DFT results

According to PBEsol, a Mn dopant on a vanadium site in titanium vanadium nitride (Ti4VN4) [#87] (substitution level 1/4) has a DOS near E_F (about ±0.4 eV) of 0.437 states/eV per atom, a degree of spin polarisation around E_F of -6.03 %, a total spin moment per cell of 1.58 Bohr magnetons and a largest atomic spin magnetic moment of 1.390 Bohr magnetons.
At the r2SCAN level, Ag3Br4Cl [#8] shows an E_form of -0.5 eV per atom.
According to PBEsol, a slab model of the (10-10) surface of intermetallic ScZr8 (approximately 7 Å in thickness, {11-20}-oriented in the parent hexagonal frame, titanium in place of the outermost zirconium) has an average distance from each atom to its closest neighbor of 2.803 Å, a vertical distance between the top and bottom atoms of 4.623 Å and a d_NN between a substituted site and the rest of the film of 2.698 Å.
According to LDA, palladium nickel aluminum phosphide (PdNi4AlP) [#123] has a DOS near E_F (about ±0.4 eV) of 0.300 states/eV per atom.
At the r2SCAN level, Te substituting for S (next to 2 La and 4 Y) in La3Y5S8 [R-3m] (1 in 16) shows an a of 8.036 Å, a cell length c of 19.95 Å, a mean dopant-site bond length (CN = 6) of 3.070 Å and a per-atom volume change ΔV/V_0 of 2.408 %.
At the PBEsol level, AcCuTeO6 [#149] shows an isotropic shear modulus μ (Hill approximation) of 49.34 GPa, an E_VRH of 131.2 GPa, a second-order elastic constant C11 of 212.0 GPa, a second-order elastic constant C12 of 107.4 GPa, a second-order elastic constant C13 of 88.96 GPa and a second-order elastic constant C33 of 173.6 GPa.
According to r2SCAN, a C dopant on a N site (4-fold site) in tantalum nitride (Ta4N5) [#87] (substitution level 1/20) has an a of 6.906 Å, a cell length c of 4.258 Å, a mean dopant-site bond length (CN = 4) of 2.066 Å and a per-atom volume change ΔV/V_0 of 0.607 %.
At the HISS level, yttrium tungsten oxide (YWO4) [#15] shows a theoretical E_gap of 0.0 eV.
According to PBEsol, a neutral Cl vacancy (4-fold site) in KMgCl3 [P4/mbm] (40-atom cell, from the pure elements) has an E_f of 4.4 eV.
According to MACE-MPA-0 (machine-learned potential), intermetallic Pt2CoNi3Cu6 [#8] has an E_form of 0.0 eV per atom.
According to WC, intermetallic BaFe2Al9 [#191] has a DOS near E_F (about ±0.4 eV) of 0.589 states/eV per atom.
According to r2SCAN+rVV10, the (100) surface of BeCd3S4 [I-42m] (8.4 Å film) has a γ_surf of 1.3 J m-2.
According to r2SCAN, a neutral vacant O site (3-fold site) in manganese(II) tungstate [#63] (36 atoms per supercell, pure elements as reference) (remark: not the ground state) has an E_f of 5.6 eV.
According to PBEsol, bismuth oxysulphide(001) surface [#58] (9.5 Å thin film) (remark: doubtful: this method may have relaxed the cell to another structure than the given one) has an electron affinity of 4.3 eV.
According to HSE06, intermetallic Ru2NiCu [#123] (remark: doubtful: it includes the strain energy of another functional's geometry) has an E_form of 0.4 eV per atom.
At the MACE-MPA-0 (machine-learned potential) level, tantalum vanadium nitride (TaV5N10) [#8] shows an E_form of -0.6 eV per atom.